First-principles data

formula, space group, method, bulk elastic modulus [GPa]
Hf9BaN12, #12, r2SCAN+rVV10, 140
TiNiBa2O6, #160, DFT-r2SCAN, 131
Re2Mo2O13, #36, r2SCAN+U+rVV10, 42
V2PdO6, #15, r2SCAN+U+rVV10, 60
Mo3MnCa3NaO16, #81, r2SCAN+rVV10, 72
Hf4PbO2, P63/mmc, DFT-r2SCAN, 149
Ga2PdS4, #13, DFT-r2SCAN, 30
AlPoI, #14, r2SCAN+rVV10, 17
Y3BO6, #36, DFT-r2SCAN, 148
Au4Ti3N2, #164, DFT-PBEsol, 191
Ga2ZnHf, #139, DFT-r2SCAN, 112
Os2LaLi2O7, #36, DFT-r2SCAN, 131